compound  space group  system  theory  nearest-neighbour Pd–Sb distance, charge state 0 [Å]
zinc-blende InSb  F-43m  interstitial Pd  DD-RSH-CAM  2.75